Calculated properties

Within rev-vdW-DF2, tetragonal Mg4ScSe5 in I4/mmm (remark: doubtful: it includes the strain energy of another functional's geometry) is found to have a ΔEf of -1.28 eV per atom.
orthorhombic Mg6Si3Ge in Amm2 was studied in TM, where its ΔEf equals -0.12 eV per atom.
A two-dimensional (2D) nanosheet of rhombohedral CaGe2As2 in R-3m (layer number N = 1) was studied in DFT-LDA (remark: doubtful: it includes the strain energy of another functional's geometry), where its ΔEf equals -0.32 eV per atom.
Within GGA-PBEsol, tetragonal Nb2MoSi in P42/mmc is found to have a ΔEf of -0.45 eV per atom.